Simulation summary

cubic Pt7Sb (Fm-3m) by the bands' velocities (r2SCAN, with PBEsol's spin-orbit correction) → unscreened plasma frequency (r2SCAN, spin-orbit corrected where applicable) 3.16 eV